Computed values

formula	space group	case	functional	remark	net moment [μB/atom]
RaMnSbF	No. 129	(100) facet, 9.0 Å slab	DFT-PBEsol	not the ground state	0.77
CoNi$_3$Cu$_2$	No. 99	(110) facet, 3.5 Å slab	GAM	-	0.61
ScFe$_4$P$_2$	No. 136	-	OFR2	-	0.46
RuIrCo$_3$	-	(010) thin film, film thickness ~7 Å, plane indexed on the ordered lattice	DFT-HSE06	-	1.75
MnCo$_3$Al$_4$	No. 123	(110) facet, 4.0 Å slab	DFT-HSE06	-	1.12
Cs$_2$MgMnF$_6$	No. 123	-	DFT-r2SCAN	-	0.50
CoTeMoO$_6$	No. 18	2D slab, layer count 2	LDA+U	not the ground state	0.33
Mn$_2$Fe$_5$Al	No. 139	(100) facet, 3.9 Å slab	HISS	-	2.67
LaFeSi$_3$	No. 107	(100) facet, 4.1 Å slab	HISS	-	0.59
Co$_3$Pt$_4$Cu	No. 123	(110) facet, 7.6 Å slab	DFT-r2SCAN	-	0.96
FeRhCo$_2$	No. 119	(100) facet, 5.4 Å slab	DFT-HSE06	doubtful: the cells may be in different spin or electronic states, so their differences needn't come from the stated change	2.10
WRh$_2$Co	-	(100) thin film, ~8 Å thick ({0001} of the parent hexagonal lattice)	rev-vdW-DF2	-	0.22
V$_2$Ru$_4$GaSi	No. 131	-	DFT-PBEsol	-	0.02
CaCo$_2$B$_2$N	No. 139	(100) facet, 3.4 Å slab	DFT-HSE06	-	0.57
Ru$_3$Co$_3$Ni$_2$Al$_4$	No. 10	(100) facet, 18.2 Å slab	DFT-r2SCAN	-	0.40
ScNbCo2	P4/mmm	(110) surface, 6.4 Å film	DFT-r2SCAN	-	0.22
UPt$_3$	No. 194	(0001) facet, 5.0 Å slab	PBEsol+SOC	doubtful	0.28
NbMoF$_6$	No. 123	-	DFT-PBEsol	doubtful	0.12
CoAs$_2$O$_6$	No. 162	(11$\bar{2}$0) facet, 7.2 Å slab	DFT-PBEsol	not the ground state	0.33
Rh3Ni	Pm-3m	(111) surface, 4.3 Å film	DFT-r2SCAN	-	0.91
Hf2MnIr	P4/mmm	(110) surface, 6.7 Å film	DFT-PBEsol	-	0.41
La$_2$Ce$_4$CoSn$_2$	No. 38	-	DFT-PBEsol	doubtful	0.26
Fe$_4$Pt$_3$Pd$_2$	No. 12	(001) facet, 7.7 Å slab	HSE12s	-	1.73
MnZn$_2$N$_3$	No. 36	(100) facet, 9.4 Å slab	WC	not the ground state	0.31
Rb$_2$MnCu$_2$Te$_4$	-	(110) thin film, roughly 8 angstroms thick, using the ordered phase's crystallographic axes, outermost tellurium atoms replaced by sulfur	DFT (LDA)	-	0.33
SrMn$_2$Si$_2$	No. 69	-	AM05	-	0.74
Fe$_3$Pt$_2$Pd	-	(101) thin film, thickness ≈ 10 Å, indexed as {301} in the underlying tetragonal cell, Co substituted for the outermost Pt	DFT-PBEsol	-	1.77
Rh2Ni3	Immm	-	WC	-	0.57
U$_2$Ni$_2$Sn	No. 127	-	DFT-r2SCAN	-	0.42
Fe$_2$Pd$_6$Ag	-	(001) thin film, roughly 8 angstroms thick, using the ordered phase's crystallographic axes, outermost iron atoms replaced by nickel	DFT-r2SCAN	-	0.45
NpPd$_2$Ge$_2$	No. 139	(100) facet, 8.2 Å slab	DFT-HSE06	-	0.91
Nb$_2$RuCo$_3$	No. 194	(10$\bar{1}$0) facet, 12.4 Å slab	DFT-PBEsol	-	0.01